DFT results

At the LAK level, O_i in the Mo(110)-electrode/amorphous Al2O3/Mo(110)-electrode stack with 6.2 nm⁻² of excess O (within the electrode, d = 3.3 Å from interface 1, 8.9×10¹³ cm^-2) (remark: one site in one model; only its sign was checked against measurements) shows a Δφbn (positive if EWF rises) of 0.01 eV. According to rev-vdW-DF2 with HSE06 band edges, a C_Y center in YAG (yttrium aluminum garnet) in Ia-3d (μi = μi(pure element) for every species) (remark: not checked against measurements) has a formation energy (EF = Eg/2) of 11.67 eV and a stable charge state q at midgap EF of 1 e. At the r2SCAN+rVV10 level, the reaction O-H* + SiMe3(OEt) → O-SiMe3* + EtOH (first ligand exchange) on monoclinic HfO2(-111) with hydroxyl coverages of 2.3 OH/nm² (terminal) and 2.3 OH/nm² (bridging) (1.31 nm² surface cell) (remark: other bonds change too) shows a zero-point correction to the activation barrier (from an intermediate) of -0.12 eV, a ZPE correction to the transition state energy, referenced to the separated reactants of -0.12 eV and a zero-point vibrational contribution to the energy of reaction, from isolated reactants to isolated products of 0.00 eV. According to HSE06 + Boltzmann transport with a constant mean free path, La1 Rh1 Sn1 in P-62m (r2SCAN-optimized geometry) (remark: the same calculation in r2SCAN missed its lab check) has an ordinary RH (B ∥ a, B → 0, 295 K) of -0.232 ×10⁻¹⁰ m³/C, a low-field ordinary RH (295 K, H ∥ c) of 6.60 ×10⁻¹⁰ m³/C and a direction-averaged ordinary low-field Hall coefficient RH at 295 K (negative for electrons) of 2.05 ×10⁻¹⁰ m³/C. According to r2SCAN+rVV10, the reaction O-H* + SiMe3(NMe2) → O-SiMe2(NMe2)* + CH4 (first ligand exchange) on amorphous SiO2 with a surface OH concentration of 4.1 per nm² (1.45 nm² surface cell) (remark: one patch of a glass that a learned potential made) has a QTAIM (Bader) charge of the reacting O atom at the transition state of -1.58 e, a QTAIM (Bader) charge of the reacting H atom at the transition state of 0.02 e, a QTAIM (Bader) charge of the reacting Si atom at the transition state of 2.90 e and a QTAIM (Bader) charge of the reacting C atom at the transition state of -0.15 e. According to transition-state theory on PBEsol with r2SCAN+rVV10's prefactor, an isolated Sb adatom on Mo(110) (remark: the same calculation in r2SCAN+rVV10 missed its lab check on barriers) has a site-to-site jump frequency per path along the easiest direction at 25 °C of 180 s⁻¹, a site-to-site jump frequency per path along the easiest direction at 100 °C of 18000 s⁻¹, a site-to-site jump frequency per path along the easiest direction at 250 °C of 3.7e+06 s⁻¹ and a site-to-site jump frequency per path along the easiest direction at 400 °C of 6.9e+07 s⁻¹. At the r2SCAN+rVV10 level, SiH2Cl2 adsorbed on bare Pd(111) (coverage 0.95 per nm², reacted: split into SiCl2 (on Pd) and 2 × H (on Pd), 2 Si-H bonds opened) shows a ΔEc,nl on adsorption (nonlocal dispersion term) of -0.47 eV. At the r²SCAN level, ZrO2 in the tetragonal P42/nmc structure with Cr replacing 18.8% of the cations, charge-balanced by vacancies on 4.69% of the O sites (fully relaxed, single Zr26Cr6O61 SQS) (remark: the same calculation in r2SCAN+rVV10 missed its lab check; the tetragonal cell is distorted, and is tetragonal only on average) shows a mean static dielectric constant at fixed strain of 28.9, a lowest principal clamped static permittivity ε^S of 23.7, a middle principal static relative permittivity at fixed strain of 27.8 and a largest principal low-frequency dielectric constant, clamped (fixed strain) of 35.3. At the transition-state theory on HSE06-D3(BJ)//r2SCAN+rVV10 with a ωB97M-V cluster correction level, the reaction H* + H* → H2(g) (recombinative desorption) at the two atoms of one dimer (Ge-H and Ge-H) on otherwise Cl-terminated Ge(001)-(2×1) (2.56 nm² surface cell) (remark: r2SCAN+rVV10 missed its lab check on barriers) shows a log10 k (k in s⁻¹) at 300 °C of -8.0, a log10 k (k in s⁻¹) at 400 °C of -4.7 and a log10 k (k in s⁻¹) at 500 °C of -2.3. At the harmonic transition-state theory on optB88-vdW//rev-vdW-DF2 level, conversion of surface-bound cyclo[C(CH2)CHCHCHCH] to cyclo[C(CH)CHCHCHCH] by O adatoms, with OH* as co-product, on Rh(111) (remark: the same calculation in rev-vdW-DF2 missed its lab check on barriers) shows a log10(kf/s⁻¹) at 200 °C, per site at unit coverages of -3.5, a log10(kf/s⁻¹) at 300 °C, per site at unit coverages of -0.6, a log10(kf/s⁻¹) at 400 °C, per site at unit coverages of 1.5 and a log10 of the backward rate constant in site⁻¹ s⁻¹ at 300 °C and unit coverages of 6.2. According to RPBE-D3//r2SCAN+rVV10, SiMe3(OMe) adsorbed on bare α-MoO3(010) (coverage 0.77 per nm², reacted: its Si on 1 O, rearranged, and in the adsorbate 1 Si-C bond opened and 1 C-O bond formed) (remark: not checked against measurements; electrons probably enter the slab's conduction band, so it's sensitive to the cell and method; other products may be lower) has an energy change on reactive adsorption of the gas-phase molecule (negative if exothermic) of -0.57 eV. At the r2SCAN+rVV10 level, the reaction O-[C3H9Si]* + MoO2Cl2 → O-MoOCl2(O[C3H9Si])* at a full inhibitor layer of (dimethylamino)trimethylsilane (bound by SiMe3(NMe2) + H* → SiC3H9* + C2H7N; 2.7 per nm²) on amorphous WO3 with 4.1 OH/nm² (model of the native oxide on W) (1.46 nm² supercell) (remark: one patch of a glass that a learned potential made) shows a partial charge of the reacting Si atom at the transition state from Bader analysis of 2.99 e and a partial charge of the reacting Mo atom at the transition state from Bader analysis of 2.46 e.